An F atom (bonded to Cl; F-Cl 1.70 Å) of intact adsorbed ClF3 on amorphous HfO2 with 6.7 F atoms/nm² (0.84 nm⁻² coverage) was studied in r2SCAN on r2SCAN+rVV10 geometries (remark: one small patch, and a learned potential made the glass; the surface is metastable, as it has a lower form; partly dissociated, with a bond stretched by over 18%; at best metastable, as a reacted form is lower), where its ground-state q_Bader(F) equals -0.42 e.
The Si-F pair (Si_C–F_i) in 4H-silicon carbide (4H polytype, charge +3, on the C site with 4 Si at 1.89 Å, atom: F with 2 Si at 1.72 to 1.74 Å, part of the defect) was studied in DFT (r2SCAN), where its F Bader charge q (ground state) equals -0.97 e.
Within r2SCAN on r2SCAN+rVV10 geometries, an F atom (bonded to Ti) of intact adsorbed TiF4 on clean α-Al2O3(0001) surface (0.73 nm⁻² coverage) (remark: partly dissociated, with a bond stretched by over 18%) is found to have a ground-state q_Bader(F) of -0.55 e.
Within r2SCAN on r2SCAN+rVV10 geometries, an F atom (in F5Mo; bonded to Mo, and to 2 La of the surface; F-Mo 2.07 Å, F-surface La 2.70 to 2.71 Å) of reacted MoF6 (split into F5MoO (with O from the slab, on La) and F (on La)) on bare h-La2O3(0001) (0.83 nm⁻² coverage) (remark: other products may be lower) is found to have a ground-state q_Bader(F) of -0.77 e.
Within r2SCAN on r2SCAN+rVV10 geometries, an F atom (in CHF2; bonded to C; accepting an H bond from O; one of 2 alike) of reacted CF2 (turned into CHF2 (with H from the slab, on O)) on TiN(111), with a full layer of O in the places of the next N, and H on one O in three (coverage 1.08 per nm²) (remark: an idealized termination; other products may be lower) is found to have a ground-state q_Bader(F) of -0.68 e.
Within r2SCAN on r2SCAN+rVV10 geometries, an F atom (bonded to Ti of the surface) of reacted CF2 (split into CF (on Si and Ti) and F (on Ti)) on bare, unpassivated (001) surface of the C54 polymorph of TiSi2 (0.64 nm⁻² coverage) (remark: the thin slab distorts; the surface is metastable, as it has a lower form; other products may be lower) is found to have a ground-state q_Bader(F) of -0.68 e, a F Bader charge (core-hole state, incl. hole charge) of -0.01 e and an increase in the adsorbate's Bader electron population with the core hole (an overestimate of the charge transfer) of 0.34.
Within r2SCAN on r2SCAN+rVV10 geometries, an F atom (bonded to S; F-S 1.57 Å; one of 2 alike) of intact adsorbed SF4 on uncovered (111) face of copper (1.14 nm⁻² coverage) is found to have a ground-state q_Bader(F) of -0.66 e, a F Bader charge (core-hole state, incl. hole charge) of 0.01 e and an increase in the adsorbate's Bader electron population with the core hole (an overestimate of the charge transfer) of 0.85.
Within DFT (r2SCAN), F trapped at a vacancy of B in TiB2 in P6/mmm (F next to 3 Ti and 4 B) is found to have a partial charge on fluorine from Bader analysis of -0.82 e and a volume of the F atom's Bader basin of 7.6 Å3.
Within r2SCAN on r2SCAN+rVV10 geometries, an F atom (bonded to B, and to Ta of the surface; one of 2 alike) of intact adsorbed BF3 on distorted cubic TaN(100) without adsorbates (0.65 nm⁻² coverage) (remark: the thin slab distorts; the surface is metastable, as it has a lower form) is found to have a ground-state q_Bader(F) of -0.82 e, a F Bader charge (core-hole state, incl. hole charge) of -0.06 e and an increase in the adsorbate's Bader electron population with the core hole (an overestimate of the charge transfer) of 0.27.
An F atom (in BF2; bonded to B, and to Si of the surface) of reacted BF3 (split into BF2 (on N and Si) and F (on Si)) on clean (0001) surface of β-Si3N4 (0.67 nm⁻² coverage) was studied in r2SCAN on r2SCAN+rVV10 geometries (remark: the surface is metastable, as it has a lower form; other products may be lower), where its ground-state q_Bader(F) equals -0.88 e, its F Bader charge (core-hole state, incl. hole charge) equals -0.09 e and its increase in the adsorbate's Bader electron population with the core hole (an overestimate of the charge transfer) equals 0.24.
an added fluorine atom in amorphous W4N (individual cell, minimum-energy site, local environment: W at 2.11, 2.12, 2.27 Å) was studied in DFT (r2SCAN) (remark: a most stable site has a host atom moved to another place, and a lower one may have been missed; a learned potential made the glass), where its F net atomic charge (Bader partitioning) equals -0.77 e, its approximate partial volume of F equals 13.2 Å3 and its displacement of the most displaced host atom (N) equals 1.60 Å.